Calculated properties

Ba2OCl2 in Cmmm
functional: DFT-r2SCAN
remark: doubtful
hole effective mass m<sub>h</sub>* harmonically averaged over directions: 3.036 m₀

CaSnBi<sub>2</sub> in P4/mmm
functional: DFT-r2SCAN
remark: doubtful
mean Fermi velocity ⟨v<sub>F</sub>⟩: 8.510 10⁵ m/s

rutile SnO<sub>2</sub>, +3% biaxial strain parallel to (001)
functional: DFT-PBE
minimum optical phonon frequency ω<sub>min</sub> at the Γ point (imaginary modes negative): 89.92 cm⁻¹

HfMoO<sub>4</sub>F<sub>2</sub> in Pmmm
functional: DFT-PBE
density ρ: 4.939 g cm⁻³
mean nearest-neighbour (NN) spacing: 1.927 Å
a: 3.896 Å
unit-cell parameter b: 4.121 Å
lattice constant c: 7.881 Å
avg. NN distance at the Hf site (6 neighbors): 2.044 Å

Pb<sub>3</sub>ZrTi<sub>2</sub>O<sub>9</sub> in P4mm
functional: DFT-HSE06
calculated E<sub>g</sub> (direct): 3.347 eV

LaBi<sub>3</sub>O<sub>8</sub> in Cm, +4.5% biaxial strain parallel to (100)
functional: DFT-r2SCAN
remark: doubtful
hole effective mass m<sub>h</sub>* harmonically averaged over directions: 2.666 m₀
strain energy: 32.59 meV atom⁻¹

rock-salt PbSe in Fm-3m
functional: DFT (LDA)
remark: doubtful: the gap is so narrow that the bands may be crossed or inverted
calculated E<sub>gap</sub>: 0.0 eV
lab value: band gap = 0.27 eV (approximate)

LuSi<sub>2</sub>TaO<sub>8</sub> in I-4m2
functional: DFT-PBE
hole effective mass m<sub>h</sub>* harmonically averaged over directions: 3.687 m₀

MgCdCu<sub>2</sub>O<sub>4</sub> in Pm
functional: DFT-PBEsol
volume per atom: 12 A^3/atom

AgPt<sub>7</sub> in Fm-3m
functional: DFT-PBEsol
volume per atom: 15 A^3/atom

Fe<sub>2</sub>Te<sub>3</sub>O<sub>8</sub> in C2/c
functional: PBE+U
magnetization M: 0.0 μ_B/atom

HfNbTi2O8 in P-4m2
functional: SevenNet-l3i5 (machine-learned potential)
volume per atom: 11 A^3/atom

CoNiGe<sub>2</sub> in Pmn2<sub>1</sub>
functional: PET-OMat-S (machine-learned potential)
volume per atom: 13 A^3/atom

KLiTe in P4/nmm, +2% biaxial strain parallel to (001)
functional: GW (G0W0@LDA)
calculated E<sub>gap</sub>: 3.6 eV

PtNi2 in P-3m1
functional: AM05
DOS within ~0.2 eV of E<sub>F</sub>: 1.611 states/eV per atom
mean Fermi velocity ⟨v<sub>F</sub>⟩: 2.848 10⁵ m/s
spin polarization near the Fermi level: -75.47 %
highest spin magnetic moment among all atomic sites: 0.738 μB

Ga<sub>2</sub>Al<sub>2</sub>Sb<sub>3</sub>As in Cm
functional: DFT-PBE
avg. NN distance at the Sb site (4 neighbors): 2.674 Å

CuCoAl in Pmmm, on the lattice of CuRhAl
functional: DFT-PBE
magnetization M: 0.0 μ_B/atom

In<sub>3</sub>PAsSb in Imm2
functional: r2SCAN+rVV10
volume per atom: 29 A^3/atom

K<sub>2</sub>GaBO<sub>4</sub> in F-43m, P = 7.5 GPa
functional: PET-OMAD-S (machine-learned potential)
remark: without LO-TO splitting
highest-frequency Γ mode without LO–TO splitting: 1099 cm⁻¹

CaZnGeSb<sub>2</sub> in P-6m2
functional: SevenNet-l3i5 (machine-learned potential)
remark: doubtful: it includes the strain energy of another functional's geometry
E<sub>form</sub>: -0.3 eV atom⁻¹

Sr2ScNbO6 in I4/m, +3% uniaxial strain along [100]
functional: LAK
remark: doubtful
hole effective mass m<sub>h</sub>* harmonically averaged over directions: 2.013 m₀

TaWSSe<sub>3</sub> in P3m1
functional: PBE+D3(BJ)
a: 3.322 Å
lattice constant c: 12.52 Å
density ρ: 8.799 g cm⁻³
mean nearest-neighbour (NN) spacing: 2.520 Å
distance from tungsten to the closest atom in its first coordination shell: 2.541 Å
longest W–X distance (X = first-shell neighbor): 2.541 Å

4H-BaSrMn<sub>2</sub>O<sub>6</sub>
functional: HSEsol
remark: not the ground state
magnetization M: 0.6 μ_B/atom

CuAl2-type CrSb2 in I4/mcm, spins alternating (110) planes
functional: MS2
remark: doubtful: it includes the strain energy of another functional's geometry
energy referenced to the state obtained from a ferromagnetic (FM) initial guess: -20.42 meV per Cr atom

WPdSi in I4mm
functional: DFT-PBEsol
DOS within ~0.2 eV of E<sub>F</sub>: 0.922 states/eV per atom
mean Fermi velocity ⟨v<sub>F</sub>⟩: 3.206 10⁵ m/s

MgSiO<sub>3</sub> in R32
functional: WC
remark: doubtful
hole effective mass m<sub>h</sub>* harmonically averaged over directions: 2.646 m₀

V<sub>4</sub>CN<sub>3</sub> in Pm-3m
functional: DFT-r2SCAN
density ρ: 6.138 g cm⁻³
mean nearest-neighbour (NN) spacing: 2.058 Å
a: 4.116 Å
avg. NN distance at the V site (6 neighbors): 2.058 Å

O1-NiO<sub>2</sub> in P-3m1
functional: PET-MAD-S 1.6+D3(BJ) (machine-learned potential)
volume per atom: 10 A^3/atom

ZnCdSe2 in P3m1, +3.6% biaxial strain in the (0001) plane, other dimensions held
functional: MACE-MPA-0 (machine-learned potential)
strain energy: 21.50 meV atom⁻¹
average in-plane stress (tensile positive): 3.309 GPa

Ti<sub>2</sub>InC MAX phase, P = 6 GPa
functional: LDA (VWN)
DOS within ~0.2 eV of E<sub>F</sub>: 0.304 states/eV per atom

LiMgAs in F-43m, -0.75% uniaxial strain along [001]
functional: DFT-PBE
remark: without LO-TO splitting
highest-frequency Γ mode without LO–TO splitting: 320 cm⁻¹

ZrSnS4, sheet
functional: DFT-HSE06
electron affinity: 6.0 eV